Calculated properties

| Compound | Symmetry | System | Functional | Result |
|---|---|---|---|---|
| Ag4Co | I4/m, #87 | - | HSE06 | magnetic moment 0.46 μB per atom |
| BaSrAuBi | F-43m, #216 | - | LDA | directionally averaged hole effective mass (harmonic mean) 0.228 m0 |
| Hf3ZrS8 | P2/m | - | HSE06 | calculated E_g (direct) 1.304 eV |
| La2Zn2PSbO2 | P4mm, #99 | -1.5% uniaxial strain along [100] | GAM | calculated energy gap 0.15 eV |